Q: What does DFT-HSE06 give for a defect pair of a substitutional As dopant and a substitutional As dopant (As_{Ge}–As_{Ge}) in germanium (Ge)?
A: The E_b (positive if bound) for E_F at the VBM is -0.55 eV, the E_b (positive if bound) for E_F at midgap is -0.49 eV, the E_b (positive if bound) for E_F at the CBM is 0.19 eV and the E_b (positive if bound) for neutral pair from neutral constituents is 0.19 eV.